Calculated properties

MACE-MPA-0 (machine-learned potential) predicts that gamma-CuTi-type AgTi (remark: without LO-TO splitting) has a highest-frequency Γ mode without LO–TO splitting of 281 cm⁻¹.
PBEsol predicts that FeSi-type AlPd (remark: without LO-TO splitting) has a highest-frequency Γ mode without LO–TO splitting of 345 cm⁻¹.